{"formula": "GaSbI", "sg": "P-3m1", "xc": "LDA", "remark": "doubtful: it includes the strain energy of another functional's geometry", "formation energy per atom [eV atom⁻¹]": -0.2}
{"formula": "PtMnGeSi", "sg": "P2₁", "xc": "PET-OMat-S (machine-learned potential)", "formation energy per atom [eV atom⁻¹]": -0.3}
{"formula": "AlInCu₂Te₄", "sg": "I-4", "xc": "revPBE", "remark": "doubtful: it includes the strain energy of another functional's geometry", "formation energy per atom [eV atom⁻¹]": -0.3}
{"formula": "rutile-type ZrO₂", "sg": "P4₂/mnm", "xc": "LDA", "remark": "doubtful: it includes the strain energy of another functional's geometry", "formation energy per atom [eV atom⁻¹]": -3.7, "measured": "ZrO2 (baddeleyite, P21/c): formation enthalpy -3.732 eV/atom"}